First-principles data

Crystal	Symmetry	System	Functional	Remark	Result
Ti₂AuCu	P4mm	(1 1 0)-oriented surface, 9.0 Å film	PBEsol	-	mean density of states in a window of roughly ±0.2 eV centred on E_F 0.855 states/eV per atom
alpha-W	-	(1 1 1)-oriented surface, 14.6 Å film	PBEsol	-	mean density of states in a window of roughly ±0.2 eV centred on E_F 0.434 states/eV per atom
TiSe	-	(100)-oriented film, about 10 Å thick, with B for the outermost Se	vdW-DF2	-	mean density of states in a window of roughly ±0.2 eV centred on E_F 0.727 states/eV per atom; degree of spin polarisation around E_F -17.69 %; largest atomic spin magnetic moment 0.477 Bohr magnetons
Ta2GeTe	Imm2	(010) surface, 7.2 Å film	PBEsol	-	mean density of states in a window of roughly ±0.2 eV centred on E_F 0.554 states/eV per atom
WMoN₂	P3m1	(11-20)-oriented surface, 8.7 Å film	PBE	-	mean density of states in a window of roughly ±0.2 eV centred on E_F 0.556 states/eV per atom
rock-salt ScP	Fm-3m	(0 0 1)-oriented surface, 13.3 Å film	r2SCAN	-	mean density of states in a window of roughly ±0.2 eV centred on E_F 0.086 states/eV per atom
Ta₂VC₃	Immm	(1 0 0)-oriented surface, 9.2 Å film	PBE	-	mean density of states in a window of roughly ±0.2 eV centred on E_F 0.475 states/eV per atom
RuNiAl₂	P4/mmm	(1 1 0)-oriented surface, 6.3 Å film	PBEsol	-	mean density of states in a window of roughly ±0.2 eV centred on E_F 0.486 states/eV per atom
NbTaSi₂	Amm2	(0 1 0)-oriented surface, 4.9 Å film	RPBE	-	mean density of states in a window of roughly ±0.2 eV centred on E_F 0.708 states/eV per atom
Mg₂PtSi	P6₃/mmc	(10-10)-oriented surface, 7.4 Å film	LDA	doubtful: the k-mesh, or the interpolation on it, may be too coarse	mean density of states in a window of roughly ±0.2 eV centred on E_F 0.436 states/eV per atom
Pt2GeSi	Pmma	(100) surface, 7.4 Å film	vdW-DF	-	mean density of states in a window of roughly ±0.2 eV centred on E_F 0.265 states/eV per atom
FeSbAs	Pmn2₁	(1 0 0)-oriented surface, 6.0 Å film	PBEsol	doubtful	mean density of states in a window of roughly ±0.2 eV centred on E_F 0.903 states/eV per atom
RuCo	P-3m1	(10-10)-oriented surface, 4.6 Å film	PBEsol	-	mean density of states in a window of roughly ±0.2 eV centred on E_F 1.409 states/eV per atom; degree of spin polarisation around E_F -33.59 %; largest atomic spin magnetic moment 1.765 Bohr magnetons
gamma-MoC	P-6m2	(11-20) surface, 10.2 Å film	PBE	-	mean density of states in a window of roughly ±0.2 eV centred on E_F 0.452 states/eV per atom
Ti₃CN₂	P-3m1	(10-10)-oriented surface, 7.9 Å film	LDA	-	mean density of states in a window of roughly ±0.2 eV centred on E_F 0.413 states/eV per atom
Heusler Ni₂MnIn	-	(1 1 0)-oriented surface, 6.4 Å film	PBEsol	-	mean density of states in a window of roughly ±0.2 eV centred on E_F 0.738 states/eV per atom; degree of spin polarisation around E_F -24.17 %; largest atomic spin magnetic moment 4.018 Bohr magnetons
FeCoNi	-	(100)-oriented film, about 12 Å thick ({0001} on the underlying hexagonal axes), with Pt for the outermost Co	PBE	-	mean density of states in a window of roughly ±0.2 eV centred on E_F 1.056 states/eV per atom; degree of spin polarisation around E_F -18.61 %; largest atomic spin magnetic moment 2.367 Bohr magnetons
Ti₈CN₃	Cmmm	(1 0 0)-oriented surface, 3.5 Å film	r2SCAN	-	mean density of states in a window of roughly ±0.2 eV centred on E_F 0.971 states/eV per atom
B2 ScAg	Pm-3m	(1 1 0)-oriented surface, 9.6 Å film	PW91	-	mean density of states in a window of roughly ±0.2 eV centred on E_F 1.091 states/eV per atom
Mo	Im-3m	(001) surface, 4.7 Å film	PBE	-	mean density of states in a window of roughly ±0.2 eV centred on E_F 2.197 states/eV per atom
SrZn₂Sb₂	P-3m1	-	PBE	doubtful	mean density of states in a window of roughly ±0.2 eV centred on E_F 0.042 states/eV per atom
B2 YCu	-	(1 1 0)-oriented surface, 12.1 Å film	r2SCAN	-	mean density of states in a window of roughly ±0.2 eV centred on E_F 0.723 states/eV per atom
TiWNi4	C2/m	-	PBE	-	mean density of states in a window of roughly ±0.2 eV centred on E_F 0.637 states/eV per atom
MgAg	R-3m	(10-10)-oriented surface, 4.3 Å film	PBE	-	mean density of states in a window of roughly ±0.2 eV centred on E_F 0.446 states/eV per atom